Calculated properties

| formula | symmetry | case | theory | strain energy per atom [meV per atom] | average in-plane stress (σ_xx + σ_yy)/2 (tensile > 0) [GPa] |
|---|---|---|---|---|---|
| hexagonal ordered GaTe0.5Se0.5 | P63mc, No. 186 | (0001) biaxial strain, ε = -1.6% | PET-OMat-S+D3(BJ) (machine-learned potential) | 4.264 | -1.621 |